Simulation summary

* RuSi (Pm-3m, #221), vacancy-assisted Sn migration, substituting for Si, as a complex with a vacant Si site: PBEsol on r2SCAN geometries (remark: the same calculation in r2SCAN missed its lab check) extrinsic diffusion activation energy (fixed vacancy concentration) 2.23 eV
* monoclinic ZrO2, Cl-Sc pair (Cl_{O}–Sc_{Zr}), charge-state-specific ground-state geometry: DFT-r2SCAN (remark: not checked against measurements) V_rel (q = 0) 3.7 Å³, slope of the defect formation energy versus biaxial strain in the (001) plane (tensile positive) for charge state 0 -184 meV/%, ∂E_form/∂ε for [100] uniaxial loading with free lateral relaxation, tensile strain positive, charge 0 -12 meV/%
* amorphous In-Ga mixed oxide with a molar In-to-Ga ratio of 2:1, Ga atom (with a share of the trapped electrons; neighbours O at 1.90, 1.91 and 1.92 Å; nearest metal Ga at 2.55 Å; 1.57 Å from the defect) at an O vacancy (charge 0; the missing O was bonded to 2 In and 2 Ga; nearest metals Ga at 1.6 Å, Ga at 1.7 Å, In at 2.6 Å, In at 2.8 Å and Ga at 3.4 Å): HSE06 ΔSCF on r2SCAN geometries (remark: not checked against measurements; a learned potential made the glass; includes a lasting rearrangement of the glass) E_B(Ga 2p) − ⟨E_B(Ga 2p, defect-free film)⟩ 0.08 eV
* AlH2(EtCp) adsorbed on Al-terminated Ni2Al3(10-11): r2SCAN+rVV10//rev-vdW-DF2 (remark: the same calculation in rev-vdW-DF2 missed its lab check on binding energies; an adsorbate's ring lies on the surface, and has nearly left its metal) harmonic ΔG_ads at 200 °C, 10 Pa -1.17 eV, harmonic ΔG_ads at 300 °C, 10 Pa -0.83 eV, harmonic ΔG_ads at 400 °C, 10 Pa -0.49 eV
* In-Ga-Zn oxide (amorphous, 3:2:1 metal atomic ratio), Ga atom (bonded to 4 O; to 5 O without the defect; 3.60 Å from the defect) at an O vacancy (charge +2; the missing O was bonded to 1 In and 2 Ga; nearest metals In at 1.9 Å, Ga at 2.2 Å, Ga at 2.7 Å, Ga at 3.4 Å and Ga at 3.5 Å): LAK on r2SCAN geometries (remark: such values missed their lab check; a learned potential made the glass; includes a lasting rearrangement of the glass) nuclear quadrupole coupling constant C_Q of ⁷¹Ga -24.2 MHz
* bare WC(0001), ending in W, ordered monolayer of the amine C8H19N (R-NH2 → RNH2*, R = octyl), packing density 3.9 molecules/nm², 2 per supercell: rev-vdW-DF2 count of tail torsion angles in the gauche state 0 per cell, average number of bonds between adsorbate and surface, N_b 1 per molecule, average length of the bonds between the molecule's nitrogen and surface tungsten 2.33 Å
* otherwise H-covered Si(001)-2×1, band of the umbrella of SiH3 bonded to Si (one mode per cell) at the reacting site after the step SiH3CH3(g) → SiH3* + CH3* (at the two atoms of one dimer (bare Si and bare Si)), 2.4 nm² cell: rev-vdW-DF2 (remark: the product may have lower forms) harmonic vibrational wavenumber ν̃ 832 cm-1
* α-cristobalite SiO2(101) slab bearing 4.9 single silanols (≡Si-OH) per square nanometer of surface, band of the O-H stretch of weakly hydrogen-bonded OH bonded to Si (the higher in wavenumber of 2 such; 3 modes per cell) at the reacting site before the step O-H* + RuCpEt(CO)2 → O-Ru(C5H5)(CO)2* + C2H6, lateral cell size 1.6 nm²: r2SCAN+rVV10 average length of the stretching bonds 0.964 Å, Cartesian force constant of the bonded pair projected onto the bond axis 48.9 eV/Å², hydrogen-bonding distance r(H···O) 2.55 Å
* clean (111) surface of bixbyite Y2O3, reaction Y* + 3 Htfac(g) → Y vacancy holding 3 H + Y(tfac)3(g) (tfac = trifluoroacetylacetonate) at a top Y atom (originally bonded to 5 O), lateral cell area of 1.94 nm²: ωB97M-V//r2SCAN+rVV10 (remark: r2SCAN+rVV10 missed its lab check on which materials etch) overall reaction energy per removed atom -1.97 eV
* non-crystalline SrTiO3, reaction Ti-O + NH3 → Ti-NH2 + H-O of one molecule with one Ti-O bond, at one 1.92 Å bond picked as typical, with the attacked Ti bonded to 5 O, and the leaving O to 3 Ti and 2 Sr at angles of 84°, 92°, 102° and 114° to the bond: transition-state theory on r2SCAN+rVV10 (remark: not checked against measurements; a learned potential made the glass; other bonds change too; may be several orders of magnitude too high; the search is unsure in glasses with a metal; the attacked bond doesn't fully break; no tunnelling or back reaction) decadic logarithm of the rate in s⁻¹, normalised per bond, with the dissolved molecules in equilibrium with 1 bar of gas at 25 °C -29.3
* intermediate in the aqueous cleavage of the Si-H bond of Si(OSiH3)(SiH3)2-H (a cluster model of silicon's native oxide) by water (helped by NH3), 3 further explicit waters, etchant at 1 mol/L, associative path; at this point: adduct: B3LYP-D4/C-PCM Si–H distance to the leaving group 1.484 Å
* gaseous SbMe2(NiPr2), name: (diisopropylamido)dimethylantimony: ωB97M-V//ωB97X-D3(BJ) (remark: not checked against measurements; the ion is at best metastable) adiabatic ionisation energy 7.00 eV, electron affinity E(optimized neutral) − E(optimized anion) -0.63 eV, anion VDE 0.96 eV